{"compound": "PbCdTeO6", "space_group": "P321", "method": "r2SCAN", "net magnetization [μB per atom]": 0.00}
{"compound": "Cs₂CaCdCl₆", "space_group": "Fm3̄m, no. 225", "method": "r2SCAN+rVV10", "net magnetization [μB per atom]": 0.00}
{"compound": "Ti2MnRu3Si2", "space_group": "P-4m2", "method": "r2SCAN", "net magnetization [μB per atom]": 0.12}
{"compound": "Mg₃HgTe₄", "space_group": "I4̄2m, no. 121", "method": "r2SCAN+rVV10", "net magnetization [μB per atom]": 0.00}
{"compound": "ThHf₂ZrN₄", "space_group": "R3̄m, no. 166", "method": "r2SCAN", "net magnetization [μB per atom]": 0.00}
{"compound": "La₃CdAlS₇", "space_group": "P6₃, no. 173", "method": "r2SCAN", "net magnetization [μB per atom]": 0.00}
{"compound": "Ba₄Be₃SiO₆N₂", "space_group": "Pmna, no. 53", "method": "r2SCAN+rVV10", "net magnetization [μB per atom]": 0.00}
{"compound": "Sr8GeSi7P16", "space_group": "I-4", "method": "r2SCAN", "net magnetization [μB per atom]": 0.00}
{"compound": "Rb7LiPb8O12", "space_group": "P1", "method": "r2SCAN", "net magnetization [μB per atom]": 0.00}
{"compound": "K3SnTe3", "space_group": "C2/m", "method": "r2SCAN+rVV10", "net magnetization [μB per atom]": 0.00}
{"compound": "Rb₂NaLiSr₄I₁₂", "space_group": "C2/m, no. 12", "method": "r2SCAN+rVV10", "net magnetization [μB per atom]": 0.00}
{"compound": "La₂FeB₁₀", "space_group": "Pbam, no. 55", "method": "r2SCAN", "net magnetization [μB per atom]": 0.00}
{"compound": "Cs₂Ir₂PtGe₃", "space_group": "Cmcm, no. 63", "method": "r2SCAN", "net magnetization [μB per atom]": 0.00}
{"compound": "YMgSiO4F", "space_group": "C2/c", "method": "r2SCAN", "net magnetization [μB per atom]": 0.00}
{"compound": "Ag2Pd7F18", "space_group": "P21/c", "method": "r2SCAN+rVV10", "net magnetization [μB per atom]": 0.00}
{"compound": "Al₃VO₆", "space_group": "C2/c, no. 15", "method": "r2SCAN+U", "net magnetization [μB per atom]": 0.00}
{"compound": "SnGeSe₄", "space_group": "I4̄, no. 82", "method": "r2SCAN+rVV10", "net magnetization [μB per atom]": 0.00}
{"compound": "beta-MnO2", "space_group": "P42/mnm", "method": "r2SCAN+rVV10", "net magnetization [μB per atom]": 0.00}
{"compound": "Sc₈Ti₁₃C₁₉", "space_group": "P3, no. 143", "method": "r2SCAN", "remark": "the magnetic order is undecided", "net magnetization [μB per atom]": 0.02}
{"compound": "W₃Re₂C₄", "space_group": "P6₃/mmc, no. 194", "method": "r2SCAN", "net magnetization [μB per atom]": 0.00}
{"compound": "MoOsIr2", "space_group": "P2/m", "method": "r2SCAN", "net magnetization [μB per atom]": 0.00}
{"compound": "CsHf₃B₉", "space_group": "P3̄m1, no. 164", "method": "r2SCAN", "net magnetization [μB per atom]": 0.00}
{"compound": "Sr₈Cu₄(AsO₄)₇(CO₃)F", "space_group": "Pm, no. 6", "method": "r2SCAN+U", "net magnetization [μB per atom]": 0.00}
{"compound": "W₄GeP₃", "space_group": "Pm, no. 6", "method": "SCAN", "net magnetization [μB per atom]": 0.00}